Simulation summary

crystal	space group	system	method	result
NaCrAs	P4/nmm	(001) surface	RPBE	ΔE_H (RPBE) 0.55 eV; OH adsorption energy using the revised PBE functional of Hammer, Hansen and Nørskov -0.08 eV; RPBE-calculated ΔE_ads(H) − ΔE_ads(OH) 0.64 eV
titanium ruthenium oxide (Ti4RuO2)	I4/mmm, tetragonal	(001) surface plane, slab: large	RPBE	ΔE_H (RPBE) 0.31 eV